MoSi2 [I4/mmm, No. 139], freestanding (110) thin film (t = 2.94 nm), 13 atomic layers, with 5.6 F atoms/nm² adsorbed in an ordered layer on the top face, 300 K, current along [1-10] by r2SCAN meta-GGA (remark: not checked against measurements) -> ballistic conductance per width G/W at -0.2 eV relative to the Fermi level 8.66 G₀/nm, ballistic conductance per width G/W at -0.1 eV relative to the Fermi level 6.98 G₀/nm, ballistic conductance per width G/W at +0.1 eV relative to the Fermi level 8.59 G₀/nm, ballistic conductance per width G/W at +0.2 eV relative to the Fermi level 8.29 G₀/nm